First-principles data

[HSE06 hybrid DFT] rhombohedral Sc₄Au₃Ge (space group #166): N(E) within ~0.4 eV of EF = 0.438 states/eV per atom
[DFT (PBEsol)] Sr2MgRh4Ge3 (space group C222), Al substituting for Ge (4-fold site), 1 in 9: N(E) within ~0.4 eV of EF = 0.405 states/eV per atom
[r2SCAN meta-GGA] Y3GaN (space group Cmcm): unit-cell parameter a = 3.646 angstrom, b lattice parameter = 12.47 angstrom, lattice constant c = 9.476 angstrom
[DFT (PBEsol)] orthorhombic Fe₅Al₆ (space group #71) (remark: without LO-TO splitting): top zone-centre optical mode = 431 cm-1
[r2SCAN meta-GGA] Sc4C2F3 (space group P-3m1) (remark: doubtful: it includes the strain energy of another functional's geometry): E_form = -2.34 eV/atom
[MACE-MPA-0 (machine-learned potential)] tetragonal NiAg₂Cu₄ (space group #107): frequency of the lowest Γ-point optical mode (negative values denote imaginary frequencies) = 69.22 cm-1
[HSE06 hybrid DFT] Cu2CdSiSe3Te (space group Cm): unit-cell parameter a = 8.318 angstrom, b lattice parameter = 8.247 angstrom, lattice constant c = 6.925 angstrom, mass density = 5.457 g cm⁻³, average nearest-neighbour interatomic distance = 2.409 angstrom, lattice angle β of the conventional cell = 125.9 deg
[DFT (PBEsol)] tetragonal Ba₄As₂O (space group #107): calculated band-gap energy = 0.56 eV
[DFT (PBEsol)] Rh3Zn2Sb (space group P-3m1), (11-20) surface, 6.5 Å film: workfunction = 4.83 eV
[HSE06 hybrid DFT] ScAu (space group Pm-3m), Hf substituting for Sc, 1 in 16: substitution energy = 0.87 eV
[mBEEF] rhombohedral V₂Mn₃CoSi₂ (space group #160), platinum on the cobalt site, 1 out of 4 (remark: doubtful: it includes the strain energy of another functional's geometry): substitution energy = 0.23 eV
[HSE06 hybrid DFT] monoclinic ordered Ge₀.₆Si₀.₄ (space group #15), neutral germanium self-interstitial, Ge-rich environment, 50 atoms per supercell (remark: doubtful: it includes the strain energy of another functional's geometry): defect formation energy = 4.77 eV
[DFT (PBEsol)] tetragonal SrMg₂InSn (space group #107), lanthanum on the strontium site, 1 out of 9: N(E) within ~0.4 eV of EF = 0.331 states/eV per atom
[HSE06 hybrid DFT] orthorhombic LaInO3 (space group Pnma), Re substituting for In, 1 in 8: calculated widest band gap in the vicinity of the Fermi level = 2.267 eV, calculated energy separation between the highest filled and lowest empty states = 1.137 eV, total magnetic moment per cell = 2 Bohr magnetons
[PBEsol+DMFT] trigonal ZrCrGe (space group #157), neutral missing zirconium atom, 27-atom supercell: largest lasting magnetic moment of any d shell in the paramagnetic regime = 3.190 Bohr magnetons, largest unscreened (instantaneous) d-shell local moment = 3.541 Bohr magnetons
[SevenNet-0 (machine-learned potential)] cubic DyTl (space group #221), neutral missing thallium atom, Tl-rich environment, 32 atoms per supercell: defect formation energy = 0.73 eV
[MVS] cubic In₆AlGaPtO₈ (space group #216) (remark: doubtful): hole eff. mass (directional harmonic avg.) = 1.664 m_e
[vdW-DF2] monoclinic TaNiRh (space group #5): volume = 15.3 Å^3/atom
[DFT-LDA] Ir2CuPd (space group F222): N(E) within ~0.4 eV of EF = 0.928 states/eV per atom
[SOGGA] tetragonal titanium(IV) sulfide (space group #141), aluminum on the titanium site, 1 out of 8: substitution energy = 2.15 eV
[HSE06 hybrid DFT] rhombohedral ordered In₀.₇₅Al₀.₂₅P (space group #166), (112̄0) facet, t_film = 7.6 Å (remark: doubtful: it includes the strain energy of another functional's geometry): surface energy σ = 0.53 J/m^2
[DFT-LDA] Rh2O3(II)-type indium(III) oxide, (010) facet, t_film = 11.1 Å: E_vac − E_VBM = 6.78 eV [expt.: In2O3 (Ia-3): ionisation energy = 8.15 eV]
[r2SCAN meta-GGA] Mn2Ag2AsS6 (space group C2/m), (110) surface, 5.1 Å film (remark: not the ground state): workfunction = 5.53 eV
[vdW-DF-cx] orthorhombic Mg₅In₆Ga (space group #71), cadmium on the magnesium site (site 3 of 3), 10% Cd-doped: N(E) within ~0.4 eV of EF = 0.382 states/eV per atom
[OFR2] rhombohedral Ti₅Al₂N₃ (space group #166), neutral titanium self-interstitial, 40-atom supercell: N(E) within ~0.4 eV of EF = 0.489 states/eV per atom
[r2SCAN meta-GGA] orthorhombic Ta₅B₂Ge (space group #69), zirconium on the tantalum site (4-fold site), 1 out of 20: substitution energy = 1.18 eV
[r2SCAN+SOC] trigonal Mg₂Y₃In (space group #164): N(E) within ~0.4 eV of EF = 0.769 states/eV per atom
[r2SCAN meta-GGA] orthorhombic Fe₂Co (space group #69), (001) facet, t_film = 5.9 Å: workfunction = 4.91 eV
[SCAN] LuCu6O8 (space group Fm-3m) (remark: doubtful: it includes the strain energy of another functional's geometry): E_form = -1.28 eV/atom
[DFT (PBEsol)] monoclinic Cu₂Sn₂As₃Sb (space group #5): N(E) within ~0.4 eV of EF = 0.421 states/eV per atom
[DFT-LDA] tetragonal CaPbTi₂O₆ (space group #99), neutral calcium on the titanium site (site 2 of 2), 40-site supercell, all Δμ = 0 relative to the elemental phases (remark: doubtful: it includes the strain energy of another functional's geometry): defect formation energy = 6.13 eV
[PET-MAD-S 1.6+D3(BJ) (machine-learned potential)] In4Te3S (space group Pm) (remark: doubtful: it relaxed to a cell whose proportions differ from the given one's by over 8%): θD from elastic constants = 181.6 K